Calculated properties

Formula & System & Method & Remark & Initial-state Ga 1s core-level binding energy shift relative to the Ga average in the defect-free film [eV] & Initial-state Ga 1s core-level shift (CLS) from the same atom's binding energy in the pristine structure [eV] \\
\hline
a-InGaZnO4 (cooling rate 3 K/ps) & Ga atom (bonded to 4 O; 3.54 Å from the defect) at an O vacancy (charge 0; the missing O was bonded to 3 In; nearest metals In at 1.7 Å, In at 2.1 Å, In at 2.4 Å, Ga at 2.9 Å and Ga at 3.5 Å) & r²SCAN & not checked against measurements; a learned potential made the glass; with the core hole its sign may differ & -0.25 & 0.16 \\